Compound & Space group & Case & Method & Result & experiment \\
\hline
Ti2VMo2 & R-3m & at 4 GPa & HSE12s & density of states within about 0.2 eV of the Fermi level 0.979 states/eV per atom & - \\
NaRhSe₂ & No. 166 & - & PBEsol+DMFT & largest lasting moment of a d shell in the paramagnet 0.022 μB; largest instantaneous moment of a d shell 1.164 μB & - \\
chalcopyrite ZnSiP₂ & No. 122 & (110) plane strained biaxially by -2.4%, remaining dimensions unchanged & PBEsol & computed band gap 0.90 eV & unstrained ZnSiP2 (chalcopyrite, I-42d): band gap 2.07 eV \\
AgIn5 & Cmmm & - & optB88-vdW & computed band gap 0.00 eV & - \\